Simulation summary

We ran HSE06-D3(BJ)//r²SCAN+rVV10 on the etch step (*NH)SiF2(CH3) + HF(g) + H2O(g) → *NH2 + H2O(g) + SiF3(CH3)(g) (HF breaking the last Si-N back bond, with H2O as the proton's relay) on OH-terminated SiO2(101) (α-cristobalite, single silanols, 4.9 OH nm⁻²) (1.63 nm² surface cell) and found that its computed gap of the thin slab with its surface states (before the step) is 6.91 eV, its highest occupied level of the slab (before the step, relative to vacuum) is -8.00 eV, its lowest unoccupied level of the slab (before the step, relative to vacuum) is -1.09 eV, its computed gap of the thin slab with its surface states (after the step, with any gaseous product gone) is 6.23 eV, its highest occupied level of the slab (after the step, with any gaseous product gone, relative to vacuum) is -7.50 eV and its lowest unoccupied level of the slab (after the step, with any gaseous product gone, relative to vacuum) is -1.27 eV.